First-principles data

## BaCuSnSb (Cmcm)
PBEsol results
Θ$_D$ (elastic): 211.6 K